Calculated properties

r²SCAN predicts that CuLiBa₂ (space group P4/mmm) has a volumetric mass density of 3.957 g/cm³, a mean nearest-neighbour (NN) spacing of 3.515 Å, a unit-cell parameter a of 4.022 Å, a lattice parameter c of 8.955 Å and an average nearest-neighbor distance at the 8-coordinate Li site of 3.866 Å.
MACE-MPA-0 (machine-learned potential) gives Cr₄NbSc (space group F4̄3m) an atomic volume of 14.5 Å^3/atom.